Computed values

According to AM05, BaCa$_5$Ga$_2$O$_2$ in No. 139 has a volume of 22.9 Å³/atom.